Simulation summary

monoclinic ZrO2 [P2_1/c], carbon–carbon complex (C(O)–C(O)), charge 0, on the O site with 4 Zr at 2.15 to 2.27 Å and the O site with 3 Zr at 2.05 to 2.16 Å, atom: C with 1 C at 1.37 Å and 4 Zr at 2.16 to 2.52 Å, part of the defect; r²SCAN ΔSCF (remark: such values missed their lab check); initial-state term of ΔEB(C 1s) (reference: interstitial C, defect charge +4) -8.03 eV
amorphous Ga2O3, O atom (neighbours Ga at 1.83 Å (which has 4 O), Ga at 1.89 Å (4 O), Ga at 1.94 Å (5 O)), defect-free, quenched sample 6, 1 eV broadening, energy scale calibrated to ZnO's measured peak; r²SCAN with a full core hole (remark: not checked against measurements; a learned potential made the glass); O K-edge absorption cross section at the 1st of 2 peaks 1.27 Mb; O K-edge XAS intensity at the top of peak 2 of 2 (as a cross section) 1.05 Mb
cubic Al2 Au1 [Fm-3m], interstitial bromine diffusion, Br adjacent to 5 Al and 2 Au at the highest saddle of the three-dimensional diffusion path, with host Al shifted out of lattice positions; r²SCAN; d_min(Br-Al) 2.41 Å; d_min(Br-Au) 2.66 Å; distance from Br to the nearest ideal Al lattice site (vacant) 1.64 Å
gaseous CH2CHNCCH2; PBE0-D3(BJ); minimum C–H bond length 1.080 Å; largest C-H bond distance 1.09 Å; r_min(C–C) 1.300 Å; maximum carbon–carbon bond distance 1.33 Å; minimum C–N bond length 1.220 Å; largest C-N bond distance 1.40 Å
the aqueous equilibrium [Pd(C3H2O4)(H2O)2] ⇌ [Pd(C3H2O4)(OH)(H2O)]⁻ + H⁺, ligand, in any protonation state: malonate; LC-ωPBE-D3(BJ)/SMD//B3LYP-D4 with no outer waters and a literature proton hydration energy (remark: the same calculation in ωB97M-V/SMD missed its lab check; the method's mean absolute error on like measurements is 4.1 log units); negative base-10 logarithm of the acid dissociation constant at 25 °C 7.0
baddeleyite-type HfO2, rhenium incorporated on the hafnium sublattice (Re(Hf)), dopant-favourable growth limit, (Δμ_Re, Δμ_Hf) = (0, -6.48) eV with respect to the elements; r²SCAN with HSE06 band edges (remark: not checked against measurements); defect formation energy ΔHD,q (q = -4, EF = EV) 20.33 eV
alpha-Al2O3 [R-3c], hafnium–silicon complex (Hf(Al)–Si(Al)), charge -1, spin 1/2, about C3 symmetry, nucleus: O with 4 Al at 1.86 to 1.98 Å, 3.0 Å from the atom with the most spin, mean of 3 alike; r²SCAN on HSE06 geometries (remark: this charge is never the stable one; in a test radical the isotropic part was over 25% off the all-electron value); a_iso(¹⁷O) -35.9 MHz; anisotropic part b of the ¹⁷O hyperfine interaction (A∥ = a_iso + 2b) -3.76 MHz
cubic C [Fd-3m], silver at a substitutional site (Ag(C)), total magnetic moment 2 μB for q = +1 and 3 μB for q = 0; DD-r²SCAN (remark: the spin is unsure; such values missed their lab check); vertical PL energy, conduction band electron captured by the defect at q = +1 3.89 eV; vertical optical transition energy for electron ionization at q = 0 4.21 eV; vertical photoluminescence energy for hole capture at charge 0 1.38 eV; optical ionization energy (vertical) for hole detrapping from charge +1 1.69 eV